Relaxed structures from a DFT study of S on P's site at the In core of the 30° Shockley partial in InP (F-43m)

They can include metastable forms and reference structures, such as a clean host or a free molecule. Learned potentials proposed many of the starting structures, and made any amorphous part.

The defect in the dipole's cell (In288P287S, charge +3), relaxed in r2SCAN:
576
Lattice="22.3452 -20.4671 0.9988 21.172 20.4671 -0.9253 0 0 16.707" pbc="T T T"
P 13.005 9.787 -0.402
P 27.513 9.784 -0.252
In 15.431 10.628 -0.28
In 29.908 10.646 -0.335
P 15.462 13.202 -0.263
P 17.893 6.392 -0.224
P 25.142 6.379 -0.185
In 20.31 7.229 -0.187
In 27.539 7.235 -0.247
P 20.284 9.785 -0.207
In 22.696 10.63 -0.201
P 22.699 13.186 -0.168
In 17.893 14.037 -0.181
In 25.106 14.038 -0.2
P 22.809 2.97 -0.096
In 17.965 3.839 -0.149
In 25.205 3.827 -0.121
P 17.959 16.603 -0.091
P 25.13 16.592 -0.12
In 20.393 17.468 -0.067
In 15.859 0.445 0.04
In 22.947 0.419 0.045
P 13.522 -0.477 0.143
P 18.298 -3.824 0.21
In 20.704 -2.978 0.179
In 13.549 -3.03 0.295
In 27.998 -2.994 0.253
P 30.522 -7.238 0.401
P 32.959 -3.764 0.383
In 11.177 -6.56 0.484
In 32.938 -6.362 0.495
P 11.227 -4.047 0.494
P 8.739 -7.283 0.622
In 6.348 -3.005 0.737
In 35.4 -3.026 0.81
P 6.39 -0.443 0.87
In 4.059 0.47 0.989
P 42.937 -0.437 1.091
P 35.697 -0.453 1.157
In 40.556 0.439 1.161
P 4.406 3.003 1.242
In 6.862 3.83 1.305
P 6.92 6.387 1.423
In 35.986 3.957 1.485
P 35.981 6.482 1.543
P 9.973 -0.635 1.632
In 33.536 0.696 1.584
In 9.359 7.195 1.622
P 11.892 2.922 1.72
P 33.568 3.171 1.707
In 31.143 7.294 1.719
P 31.136 9.832 1.739
In 11.792 10.651 1.67
In 14.302 3.825 1.849
P 14.243 6.384 1.768
P 28.76 6.406 1.841
P 16.651 9.792 1.819
In 26.307 10.634 1.843
In 28.789 3.86 1.888
P 21.522 6.38 1.91
In 16.666 7.23 1.853
In 23.929 7.23 1.901
P 23.903 9.783 1.885
In 19.073 10.63 1.878
P 19.092 13.192 1.909
P 26.305 13.187 1.874
In 21.509 14.042 1.929
P 19.182 2.98 1.961
P 26.418 2.971 1.974
In 21.59 3.827 1.979
P 21.566 16.602 2.016
In 23.98 17.469 1.993
P 24.193 -0.438 2.132
P 31.391 -0.434 2.113
In 12.243 0.411 2.146
In 19.348 0.431 2.143
In 26.585 0.423 2.11
In 21.953 -16.608 2.241
P 16.949 -0.423 2.191
P 19.533 -17.474 2.283
P 22.009 -14.053 2.331
In 24.43 -13.204 2.34
In 21.999 -6.384 2.344
P 21.934 -3.83 2.271
In 17.103 -2.974 2.303
In 24.344 -2.99 2.284
In 17.225 -13.16 2.388
P 17.208 -10.617 2.422
P 24.448 -10.645 2.374
In 19.62 -9.776 2.374
In 26.869 -9.806 2.422
P 19.588 -7.225 2.359
P 26.861 -7.242 2.394
In 14.754 -6.395 2.447
P 14.71 -3.841 2.409
P 29.249 -3.831 2.375
In 31.673 -2.998 2.435
In 29.281 -6.403 2.471
In 9.963 -3.099 2.477
P 31.724 -10.693 2.568
In 12.375 -9.804 2.564
P 12.358 -7.261 2.608
P 34.158 -7.232 2.608
In 7.533 -6.433 2.717
In 36.591 -6.42 2.82
P 7.559 -3.883 2.775
In 7.822 0.43 2.801
P 36.645 -3.841 2.898
In 39.095 -3.01 2.996
P 2.965 -0.438 3.094
In 0.582 0.44 3.149
P 39.291 -0.445 3.213
In 36.941 0.489 3.287
P 8.134 2.928 3.378
P 37.108 3.025 3.553
In 10.593 3.72 3.749
P 10.583 6.306 3.732
In 34.781 7.289 3.659
In 32.316 3.962 3.816
P 32.363 6.483 3.801
In 13 7.204 3.839
P 13.005 9.782 3.778
In 29.923 10.666 3.835
In 27.542 7.252 3.931
P 27.523 9.801 3.923
In 15.428 10.629 3.899
P 15.454 13.201 3.917
P 15.526 2.973 3.975
P 29.988 3.008 3.993
In 17.951 3.821 4.034
P 17.886 6.379 3.954
P 25.147 6.385 3.989
In 20.304 7.224 3.992
P 20.285 9.783 3.968
In 22.699 10.634 3.976
P 22.715 13.194 4.007
In 17.883 14.036 3.996
In 25.125 14.053 3.976
P 22.812 2.973 4.075
In 25.203 3.834 4.054
P 17.941 16.602 4.083
P 25.19 16.615 4.054
In 20.369 17.463 4.109
P 27.781 -0.452 4.227
P 20.586 -0.434 4.217
In 15.662 0.428 4.242
In 22.975 0.423 4.205
In 30.131 0.475 4.173
P 23.13 -17.472 4.328
In 25.556 -16.611 4.336
In 18.358 -16.592 4.383
P 25.627 -14.055 4.433
In 20.812 -13.19 4.425
P 23.211 -7.235 4.44
P 18.32 -3.834 4.384
P 25.572 -3.841 4.391
In 20.72 -2.985 4.354
In 27.987 -3.005 4.439
P 13.223 -0.432 4.371
P 18.395 -14.041 4.466
In 28.054 -13.216 4.503
P 28.086 -10.652 4.522
P 20.817 -10.636 4.461
In 16.005 -9.785 4.523
In 23.233 -9.792 4.458
P 15.976 -7.239 4.518
In 18.379 -6.386 4.451
In 25.629 -6.401 4.471
In 13.476 -2.981 4.476
P 13.602 -10.646 4.619
In 30.513 -9.817 4.637
P 30.521 -7.238 4.58
P 32.967 -3.771 4.577
In 11.114 -6.351 4.67
In 32.941 -6.37 4.675
P 11.058 -3.763 4.688
P 8.734 -7.253 4.796
In 6.435 -2.998 4.904
In 35.413 -3.012 4.989
P 6.731 -0.439 4.994
In 4.288 0.428 5.13
P 35.681 -0.438 5.347
P 42.858 -0.442 5.269
In 40.48 0.443 5.332
P 4.443 2.981 5.408
In 6.885 3.813 5.463
P 6.931 6.376 5.586
In 35.981 3.941 5.676
P 35.978 6.47 5.74
In 9.363 7.195 5.791
In 11.793 10.652 5.847
In 33.523 0.686 5.874
P 11.842 2.887 5.928
P 33.559 3.167 5.898
In 31.136 7.301 5.902
P 31.132 9.837 5.91
In 14.274 3.794 6.038
P 14.23 6.36 5.95
P 28.753 6.41 6.016
In 16.655 7.216 6.03
P 16.648 9.781 5.994
In 26.306 10.627 6.021
P 19.19 2.978 6.135
In 28.771 3.867 6.083
P 21.525 6.378 6.085
In 23.932 7.226 6.078
P 23.902 9.779 6.061
In 19.071 10.625 6.052
P 19.094 13.187 6.078
P 26.299 13.178 6.057
In 21.511 14.043 6.099
In 23.986 17.479 6.149
P 26.404 2.97 6.15
In 21.598 3.825 6.156
P 21.572 16.603 6.177
P 16.971 -0.432 6.288
P 24.159 -0.445 6.315
P 31.361 -0.445 6.291
In 19.364 0.429 6.279
In 26.541 0.421 6.293
In 21.934 -16.606 6.42
P 19.514 -17.474 6.462
P 22 -14.053 6.508
In 24.419 -13.198 6.518
P 19.582 -7.229 6.544
In 21.994 -6.39 6.526
P 14.71 -3.851 6.536
P 21.926 -3.836 6.456
In 17.102 -2.983 6.459
In 24.335 -2.996 6.464
In 17.219 -13.167 6.57
P 17.204 -10.622 6.609
P 24.443 -10.642 6.55
In 19.616 -9.781 6.556
In 26.866 -9.807 6.602
P 26.857 -7.244 6.572
In 14.759 -6.403 6.605
P 29.241 -3.836 6.558
In 31.665 -3.005 6.621
In 12.105 0.404 6.566
P 31.726 -10.693 6.742
In 12.375 -9.812 6.701
P 12.361 -7.27 6.697
In 29.278 -6.407 6.651
P 34.159 -7.233 6.79
In 7.528 -6.449 6.906
In 9.927 -3.099 6.916
In 36.588 -6.41 6.998
P 7.529 -3.904 6.995
P 36.639 -3.833 7.086
In 39.09 -3.008 7.176
P 2.989 -0.425 7.181
In 7.681 0.446 7.227
In 0.596 0.44 7.259
P 39.269 -0.446 7.408
In 36.906 0.472 7.51
P 8.091 2.965 7.579
P 9.932 -0.627 7.741
P 37.097 3.013 7.746
In 34.765 7.308 7.847
In 10.562 3.741 7.945
P 10.575 6.321 7.911
In 32.316 3.958 8.019
P 32.353 6.487 7.977
In 12.996 7.209 8.016
P 13.005 9.786 7.955
In 29.909 10.643 8.014
P 15.556 2.977 8.148
P 17.894 6.391 8.13
In 27.539 7.234 8.118
P 20.284 9.784 8.144
P 27.513 9.783 8.103
In 15.432 10.627 8.073
P 15.464 13.2 8.085
P 29.979 3.008 8.162
In 17.968 3.838 8.206
In 25.206 3.824 8.243
P 25.142 6.375 8.169
In 20.312 7.228 8.168
In 22.697 10.629 8.153
P 22.699 13.186 8.184
In 17.895 14.035 8.168
In 25.106 14.037 8.153
P 17.965 16.599 8.247
P 25.129 16.592 8.231
In 30.095 0.471 8.336
P 22.809 2.968 8.259
In 20.395 17.469 8.28
P 27.745 -0.452 8.387
P 20.543 -0.429 8.403
In 15.861 0.444 8.395
In 22.946 0.416 8.394
P 23.135 -17.475 8.491
In 25.564 -16.614 8.494
In 20.702 -2.98 8.531
P 13.523 -0.477 8.497
In 18.34 -16.6 8.565
P 25.629 -14.058 8.598
P 18.393 -14.05 8.646
In 20.807 -13.196 8.604
P 20.817 -10.642 8.639
In 23.232 -9.797 8.638
P 23.21 -7.241 8.618
In 18.365 -6.381 8.63
In 25.625 -6.404 8.648
P 18.296 -3.827 8.563
P 25.565 -3.847 8.568
In 13.55 -3.031 8.648
In 27.976 -3 8.617
In 28.06 -13.229 8.67
P 28.087 -10.662 8.696
In 15.989 -9.778 8.703
P 15.957 -7.228 8.7
P 13.576 -10.614 8.799
In 30.513 -9.821 8.812
P 30.522 -7.242 8.758
In 11.177 -6.561 8.837
P 11.227 -4.048 8.848
P 32.97 -3.768 8.756
In 32.94 -6.362 8.852
P 8.739 -7.285 8.973
In 6.348 -3.006 9.089
In 35.41 -2.96 9.166
P 6.39 -0.443 9.221
In 4.058 0.47 9.337
P 42.932 -0.436 9.432
In 40.543 0.433 9.481
P 35.6 -0.405 9.557
P 4.407 3.003 9.593
In 6.862 3.831 9.658
P 6.921 6.388 9.776
In 35.924 3.91 9.857
P 35.975 6.448 9.909
P 9.973 -0.635 9.985
In 9.36 7.196 9.976
In 11.793 10.655 10.025
P 11.892 2.922 10.074
P 33.524 3.131 10.064
P 14.244 6.383 10.122
In 31.136 7.304 10.08
P 31.132 9.841 10.092
In 14.302 3.824 10.203
P 28.76 6.394 10.2
In 16.667 7.228 10.207
P 16.653 9.79 10.172
P 23.903 9.782 10.239
In 19.075 10.628 10.23
In 26.308 10.633 10.199
P 26.305 13.186 10.228
P 19.185 2.979 10.316
P 26.424 2.97 10.336
In 21.594 3.824 10.337
In 28.808 3.843 10.285
P 21.524 6.379 10.264
In 23.932 7.227 10.258
P 19.094 13.19 10.259
In 21.511 14.043 10.281
In 23.982 17.47 10.345
P 31.268 -0.449 10.403
P 21.567 16.602 10.365
P 16.953 -0.422 10.545
P 24.172 -0.444 10.491
In 12.243 0.411 10.499
In 19.353 0.43 10.499
In 26.559 0.419 10.476
P 19.522 -17.482 10.632
In 21.941 -16.613 10.591
P 21.925 -3.836 10.625
In 24.334 -2.995 10.64
In 33.518 0.657 10.632
P 22.004 -14.059 10.682
In 17.209 -13.174 10.743
In 24.424 -13.21 10.693
P 24.442 -10.652 10.727
In 19.614 -9.784 10.728
P 26.852 -7.252 10.748
P 19.582 -7.232 10.714
In 21.993 -6.39 10.699
P 29.224 -3.849 10.731
In 17.104 -2.974 10.657
P 17.203 -10.628 10.777
In 26.864 -9.814 10.776
In 14.754 -6.394 10.801
In 29.27 -6.412 10.824
P 14.71 -3.841 10.763
In 9.962 -3.099 10.83
In 31.629 -2.964 10.76
P 31.726 -10.691 10.922
In 12.374 -9.802 10.92
P 12.358 -7.259 10.962
P 34.163 -7.227 10.965
In 7.534 -6.434 11.069
P 7.559 -3.884 11.127
In 36.598 -6.422 11.165
P 36.674 -3.838 11.229
In 7.82 0.429 11.154
In 39.129 -3.025 11.347
P 2.966 -0.438 11.442
In 0.584 0.441 11.489
P 39.367 -0.469 11.574
In 37.021 0.423 11.556
P 8.134 2.928 11.731
P 37.094 2.966 11.912
In 34.774 7.293 12.009
In 10.593 3.721 12.102
P 10.583 6.306 12.086
P 13.006 9.782 12.131
In 32.377 3.994 12.189
P 32.353 6.514 12.163
In 13 7.204 12.192
In 29.922 10.669 12.191
P 15.527 2.973 12.329
P 17.887 6.379 12.308
P 25.151 6.382 12.346
In 20.305 7.224 12.345
In 27.548 7.247 12.288
P 20.285 9.784 12.322
P 27.524 9.798 12.279
In 15.43 10.626 12.251
In 22.699 10.635 12.329
P 15.459 13.198 12.265
In 25.125 14.055 12.33
P 22.817 2.972 12.434
P 30.043 2.971 12.351
In 17.951 3.82 12.387
In 25.212 3.829 12.416
P 22.714 13.195 12.361
In 17.89 14.026 12.351
P 17.956 16.591 12.441
P 25.188 16.616 12.408
In 30.127 0.4 12.541
In 20.381 17.46 12.464
P 27.751 -0.454 12.594
P 20.589 -0.433 12.578
In 15.663 0.428 12.595
In 22.979 0.423 12.573
P 23.131 -17.472 12.675
In 18.331 -16.612 12.73
In 25.557 -16.61 12.687
P 18.32 -3.834 12.739
P 25.562 -3.848 12.745
In 20.72 -2.984 12.71
P 13.224 -0.431 12.724
P 18.39 -14.058 12.816
P 25.629 -14.054 12.785
In 20.805 -13.2 12.776
P 20.813 -10.644 12.814
In 23.229 -9.798 12.812
P 23.206 -7.241 12.794
In 18.38 -6.385 12.805
In 25.624 -6.406 12.824
In 13.477 -2.98 12.83
In 27.973 -3.002 12.793
In 28.056 -13.212 12.856
P 28.09 -10.648 12.875
In 16.006 -9.784 12.876
P 15.977 -7.238 12.872
P 30.529 -7.228 12.93
P 32.97 -3.728 12.912
P 13.605 -10.642 12.972
In 30.518 -9.809 12.99
In 11.113 -6.348 13.023
In 32.945 -6.34 13.022
P 11.058 -3.761 13.041
P 8.733 -7.251 13.151
In 35.444 -3.095 13.327
In 6.435 -2.999 13.258
P 6.729 -0.439 13.348
In 33.578 0.67 13.44
In 4.285 0.429 13.483
P 42.891 -0.446 13.625
In 40.528 0.454 13.684
S 35.904 -0.483 13.776
P 4.443 2.983 13.76
In 6.885 3.814 13.815
P 6.931 6.378 13.939
In 35.952 3.939 14.004
P 35.987 6.469 14.082
In 9.364 7.198 14.144
P 33.59 3.092 14.247
In 11.793 10.658 14.198
P 11.841 2.887 14.281
P 14.23 6.36 14.303
In 31.133 7.313 14.26
P 16.648 9.781 14.348
P 31.131 9.847 14.27
In 14.273 3.794 14.391
In 28.808 3.845 14.409
P 21.525 6.38 14.439
P 28.759 6.397 14.371
In 16.655 7.216 14.383
In 23.932 7.227 14.43
P 23.901 9.781 14.415
In 19.071 10.623 14.408
In 26.306 10.629 14.373
P 19.095 13.186 14.438
P 26.298 13.18 14.41
P 19.189 2.979 14.489
P 26.425 2.972 14.51
In 21.596 3.826 14.509
In 21.512 14.042 14.454
P 21.573 16.603 14.537
In 23.987 17.479 14.506
P 16.971 -0.431 14.642
P 31.526 -0.38 14.623
In 19.364 0.43 14.635
P 24.173 -0.441 14.685
In 26.559 0.423 14.668
P 19.523 -17.466 14.806
In 21.943 -16.602 14.768
P 21.929 -3.833 14.812
In 17.103 -2.982 14.813
In 24.338 -2.993 14.82
P 22.005 -14.049 14.859
In 17.224 -13.166 14.916
In 24.423 -13.194 14.87
P 24.447 -10.638 14.903
In 19.619 -9.779 14.908
P 19.585 -7.227 14.898
P 26.865 -7.237 14.923
In 21.996 -6.387 14.88
P 14.711 -3.849 14.889
P 29.258 -3.823 14.899
In 31.666 -2.924 14.949
In 12.104 0.404 14.919
P 17.208 -10.621 14.96
In 26.87 -9.8 14.954
P 12.361 -7.265 15.05
In 14.759 -6.4 14.957
In 29.286 -6.393 14.999
P 31.727 -10.69 15.095
In 12.374 -9.806 15.05
P 34.159 -7.223 15.136
In 7.527 -6.448 15.261
In 36.595 -6.425 15.348
P 7.528 -3.903 15.35
In 9.927 -3.098 15.27
P 36.658 -3.838 15.439
In 39.113 -3.013 15.53
P 2.994 -0.425 15.539
In 0.604 0.442 15.623
In 7.679 0.446 15.581
P 39.345 -0.454 15.764
In 37.036 0.522 15.917
P 8.089 2.965 15.932
P 9.93 -0.626 16.095
P 37.122 3.05 16.077
In 34.77 7.318 16.178
In 10.561 3.741 16.298
In 32.35 3.951 16.302
P 10.574 6.321 16.264
P 32.364 6.481 16.325
In 12.996 7.209 16.368
P 15.555 2.978 16.501
P 30.012 3.01 16.517
In 30.192 0.47 16.644
P 23.138 -17.471 16.845
In 25.567 -16.612 16.848
P 20.545 -0.426 16.76
P 27.825 -0.44 16.75
In 18.374 -16.584 16.915
P 25.583 -3.835 16.921
P 25.631 -14.056 16.951
P 18.404 -14.036 16.996
In 20.819 -13.187 16.957
In 28.062 -13.226 17.023
P 28.088 -10.659 17.049
P 20.824 -10.634 16.992
In 23.239 -9.79 16.991
P 23.219 -7.233 16.971
In 18.367 -6.378 16.983
In 25.636 -6.395 17
P 13.579 -10.606 17.148
In 15.992 -9.774 17.052
P 15.959 -7.224 17.052
In 30.514 -9.819 17.166
